Simulation summary

With r²SCAN, we obtain for diffusion of interstitial Nb in cubic ZrN in Fm-3m a Bader charge of Nb (in the lowest state) of 0.72 e, a magnetic moment of Nb (in the lowest state) of 0 μB, a relaxation volume (in the lowest state) of 26.6 Å³, a shortest Nb-N distance (in the lowest state) of 2.06 Å and a shortest Nb-Zr distance (in the lowest state) of 2.22 Å.
Calculations on Nb migration by the interstitial mechanism in W2N in I41/amd with r²SCAN yield a Bader charge of Nb (in the lowest state) of 1.52 e, a magnetic moment of Nb (in the lowest state) of 0 μB, a relaxation volume (in the lowest state) of 33.6 Å³ and a shortest Nb-N distance (in the lowest state) of 1.95 Å.
Calculations on an Y-for-Zr substitution complexed with a Nb-for-Zr substitution in m-ZrO₂ (charge 0, atom: Nb with 7 O at 1.89 to 2.27 Å, part of the defect) with r²SCAN yield a Bader charge of Nb (ground state) of 2.81 e.
With r²SCAN, we obtain for diffusion of interstitial Nb in orthorhombic Ni₂Si in Pnma (axes b < a < c) a Bader charge of Nb (at the transition state) of 1.03 e, a magnetic moment of Nb (at the transition state) of 0 μB, a relaxation volume (at the transition state) of 30.0 Å³, a shortest Nb-Ni distance (at the transition state) of 2.31 Å and a shortest Nb-Si distance (at the transition state) of 2.41 Å.